DFT results

r²SCAN run on rhombohedral TiCuB (titanium copper boride) (R-3m) finished: DOS within ~0.2 eV of EF = 0.500 states/eV per atom, energy relative to the P-3m1 phase = 14.93 meV per atom
r²SCAN run on Ba3Sr2ZnO6 (C2) (remark: doubtful) finished: hole conductivity effective mass (directional harmonic mean) = 1.854 m₀
AM05 run on orthorhombic GeMo₂Pd₂Si (Pmc2₁) finished: theoretical bandgap = 0.00 eV
r²SCAN+rVV10 run on monoclinic PbAs (lead arsenide) (C2/m) finished: minimum distance from Pb to any other atom = 2.776 Å